formula  space group  functional  enthalpy of formation [eV per atom]
Nb4MnSi  P4/mcc  r2SCAN  -0.24
SrCaCuGa  Amm2  r2SCAN  -0.27
RaSrCu3AmO7  Pmm2  r2SCAN  -1.93
CaCd₅Cl₁₂  C2/m  r2SCAN+rVV10  -1.65
KLuO₇P₂  P2₁/c  r2SCAN  -2.89
BaGeO₆W  P3̄1c  r2SCAN  -2.44
AgCr₈Ga₃Se₁₆  P4̄m2  r2SCAN  -0.77
Ga₄In₂Sn₃  C2/m  r2SCAN  0.12
AlB₄Y  Pbam  r2SCAN  -0.54
ErLiS₂  R3̄m  r2SCAN  -2.13
AlPdSc₂  P4/mmm  r2SCAN  -0.70
Ni6SnTe2  I4mm  r2SCAN  -0.14
Na2AgAcCl6  R3  r2SCAN+rVV10  -2.08
Ru₉V₂W  R3m  r2SCAN  -0.09
Ca₅Pt₆Y  Cmmm  r2SCAN  -1.01
In2Ga3Bi2  C2/m  r2SCAN+rVV10  0.09